Computed values

crystal	case	theory	remark	charge transition level above the a-HfO2 VBM for +1 → +2, at the fixed geometry of the initial charge state [eV]	relaxation energy after the vertical transition from charge +1 to +2 [eV]	1D configuration coordinate offset ΔQ, charge states +2/+1 [amu^½ Å]
vacant O site near the boundary between non-crystalline HfO2 and non-crystalline Al2O3	d = 3.0 Å from interface 1 into a-Al2O3, local coordination 3 × Al	HSE06	one site in one model; a metastable level; the glass itself may hold the carrier; not converged with the cell's size; a lower structure may be missing; this method missed its lab check; includes rebonding	1.86	2.87	16.9